{"formula": "HfZrNbN3", "sg": "P3m1", "case": "+0.8% biaxial strain in the (0001) plane", "xc": "DFT-r2SCAN", "strain normal to the (0001) plane [%]": -0.722}
{"formula": "trigonal Li2AgHF2", "sg": "P-3m1, no. 164", "case": "under biaxial strain of +3% in the (0001) plane", "xc": "DFT-PBEsol", "strain normal to the (0001) plane [%]": -1.608}
{"formula": "hexagonal TiMoN2", "sg": "P-6, no. 174", "case": "under biaxial strain of +4.5% in the (0001) plane", "xc": "DFT-PBEsol", "strain normal to the (0001) plane [%]": -1.554}
{"formula": "hexagonal MnPtGa", "sg": "P63/mmc, no. 194", "case": "under biaxial strain of -1.6% in the (0001) plane", "xc": "DFT (LDA)", "strain normal to the (0001) plane [%]": 1.325}
{"formula": "rhombohedral potassium niobate", "sg": "R3m, no. 160", "case": "under biaxial strain of +0.8% in the (0001) plane", "xc": "DFT-PBE", "strain normal to the (0001) plane [%]": -0.346}
{"formula": "TiSn3S4Te4", "sg": "R3m", "case": "-1.6% biaxial strain in the (0001) plane", "xc": "DFT-PBEsol", "strain normal to the (0001) plane [%]": 1.373}
{"formula": "trigonal TiSnS4", "sg": "P-3m1, no. 164", "case": "under biaxial strain of +1.6% in the (0001) plane", "xc": "PBE+D3(BJ)", "strain normal to the (0001) plane [%]": -1.047}
{"formula": "trigonal Pb2SnI6", "sg": "P-3m1, no. 164", "case": "under biaxial strain of +3% in the (0001) plane", "xc": "rVV10", "strain normal to the (0001) plane [%]": -3.264}